Computed values

Compound & System & Method & Remark & In 3d core-level binding energy shift relative to the In average in the defect-free film [eV] \\
\hline
amorphous In-Ga-O with In:Ga = 2:1 & In atom (neighbours O at 2.08, 2.10, 2.13, 2.19, 2.35 and 2.36 Å; nearest metal Ga at 3.16 Å), pristine structure from quench run 4 & r2SCAN ΔSCF & not checked against measurements; a learned potential made the glass & -0.25 \\
amorphous In-Zn-O with In:Zn = 2:1 & In atom (with a share of the trapped electrons; neighbours O at 2.14, 2.16, 2.21 and 2.62 Å; nearest metal Zn at 2.65 Å; 3.39 Å from the defect) at interstitial H (charge -1; as a hydroxyl; nearest metals Zn at 2.4 Å, Zn at 2.6 Å, In at 2.7 Å, In at 2.8 Å and In at 2.8 Å) & HSE06 ΔSCF on r2SCAN geometries & not checked against measurements; a learned potential made the glass; it may ionize in a larger cell; metals trap two of the electrons, and in HSE06 such forms are almost never as stable as charge +1; without the cell's charged background, about 0.2 eV higher per unit of positive charge & -0.53 \\